At the v2-sregTM level, ScPdSn (P-62m) (-1% uniaxial strain along [0001]) shows a DOS within ~0.2 eV of E$_F$ of 0.363 states/eV per atom.